| compound | symmetry | case | theory | remark | result | measured |
|---|---|---|---|---|---|---|
| Au4Mo | #12 | biaxial ε∥ = +1%, (010) plane | DFT (PBEsol) | - | net spin moment 0.00 Bohr magnetons per atom | - |
| CaKO6Ta2 | #65 | - | DFT-LDA | - | DOS near EF (about ±0.2 eV) 0.168 states/eV per atom | - |
| CoRh2Se2Te2 | #74 | - | DFT (PBEsol) | - | ΔEf -0.32 eV atom⁻¹ | - |
| Sc2Ru3Co | R-3m | +2% uniaxial strain along [0001] | PBEsol+DMFT | - | largest persistent d-electron local moment in the paramagnet 0.330 μ_B; max. instantaneous d moment 1.530 μ_B; quasi-particle mass in units of the bare band mass 1.316 | - |
| MnRh7 | #225 | - | r2SCAN meta-GGA | - | ΔEf -0.13 eV atom⁻¹ | - |
| HfSi | #216 | - | rSCAN | doubtful: it includes the strain energy of another functional's geometry | ΔEf 0.44 eV atom⁻¹ | HfSi (Pnma): formation enthalpy = -142 kJ/mol (298 K) |
| AlO3Si | #162 | - | HSE06 hybrid DFT | - | calculated lowest direct band-gap energy E_dir 7.219 eV; harmonic mean of the directional hole effective masses 0.792 m_0 | - |
| CuScSeTe | #160 | - | r2SCAN meta-GGA | - | VRH shear modulus G 10.21 GPa; Hill-averaged Young's modulus 28.85 GPa; C11 83.91 GPa; C12 52.30 GPa; C13 40.71 GPa | - |
| PdF2-type F2Ni | - | spin arrangement: tetrahedral | PBEsol+U | - | net spin moment 0.00 Bohr magnetons per atom | - |
| ordered InP0.4As0.6 | #119 | - | r2SCAN meta-GGA | - | volume per atom 27.4 Å³/atom | - |
| Hf2Sn | #139 | biaxial ε∥ = +1.5%, (001) plane | HSE06 hybrid DFT | doubtful: the average over energy may be far from the value at the Fermi level itself, and can even change the other way | DOS near EF (about ±0.2 eV) 0.303 states/eV per atom | - |
| RhFe3 | Pmmn | - | DFT (PBEsol) | doubtful | net spin moment 0.23 Bohr magnetons per atom | Fe0.75Rh0.25 (alloy): saturation moment per atom = 2.39 μB (0 K) |
| AgGaU | #194 | - | r2SCAN meta-GGA | - | ΔEf -0.17 eV atom⁻¹ | - |
| Al7CoMoW2 | #8 | - | vdW-DF2 | - | ΔEf -0.18 eV atom⁻¹ | - |
| Al3Fe5 | #229 | biaxial ε∥ = -1%, (001) plane | PBEsol+SOC | - | net spin moment 0.54 Bohr magnetons per atom | - |
| F2ILa | #166 | - | r²SCAN+rVV10 | - | calculated energy band gap 3.47 eV | - |
| Ga3InSe8Tl4 | #156 | - | rev-vdW-DF2 | - | ΔEf -0.30 eV atom⁻¹ | - |
| O5Sc2Sr2 | #123 | - | SCAN+rVV10 | - | ΔEf -3.52 eV atom⁻¹ | - |
| V3IrN | Pm-3m | - | DFT (PBEsol) | - | ΔEf -0.83 eV atom⁻¹ | - |
| ScY6GaN8 | P3m1 | - | SevenNet-0+D3(BJ) (machine-learned potential) | without LO-TO splitting | top zone-centre optical mode 664 cm^-1 | - |
| C10H6B2F4N4 | #12 | pressurized to 6 GPa | G0W0+BSE | - | lowest direct exciton binding energy 0.993 eV; energy of the first bright exciton 5.136 eV; n at 589 nm including e–h interaction 1.826 | - |
| Ir3Sn7 | #229 | - | WC | - | DOS near EF (about ±0.4 eV) 0.316 states/eV per atom | - |
| Ag2CdSe3SiTe | #8 | - | r²SCAN-L | - | calculated energy band gap 0.53 eV | - |
| Ag2AlZn5 | #139 | initial space group I4/mmm | SevenNet-0 (machine-learned potential) | - | volume per atom 15.7 Å³/atom | - |